First-principles data

DFT (PBE) gives Al4P2BiSb (Pmm2) (remark: doubtful: the gap is so narrow that the bands may be inverted) a hole mass (harmonic mean over directions) of 0.331 m_e.